First-principles data

| Compound | Case | Method | Remark | Result |
|---|---|---|---|---|
| In substituting for Si near the a-SiO$_2$/a-InGaZnO$_4$ interface | within a-SiO$_2$, 2.1 Å beyond interface 2, first shell of 4 O | HSE | one site in one model; a metastable level; includes a wider rearrangement of the stack; not converged with the cell's size; this method missed its lab check | transition level above valence band of amorphous InGaZnO4 (0/-1) 0.84 eV; transition level below conduction band of amorphous InGaZnO4 (0/-1) 1.78 eV; transition level above valence band of amorphous SiO2 (0/-1) 1.86 eV; transition level below conduction band of amorphous SiO2 (0/-1) 5.61 eV |
| C_O-F complex near the a-Al$_2$O$_3$/a-InGaZnO$_4$ interface | a-InGaZnO$_4$ side of interface 2, d = 6.3 Å | r²SCAN | one site in one model; one charge is only metastable; the glass itself may hold the carrier; includes a wider rearrangement of the stack; its depth differs with its charge; the same calculation in HSE06 missed its lab check | transition level above valence band of amorphous InGaZnO4 (+5/+4) 1.86 eV |
| missing O atom with H added, near the boundary of amorphous HfO$_2$ on amorphous InGaZnO$_4$ | a-InGaZnO$_4$ side of interface 1, d = 0.8 Å | r²SCAN | one site in one model; one charge is only metastable; the glass itself may hold the carrier; the passivant doesn't stay bonded at the defect; includes a wider rearrangement of the stack; the same calculation in HSE06 missed its lab check | transition level above valence band of amorphous InGaZnO4 (+3/+1) 2.42 eV |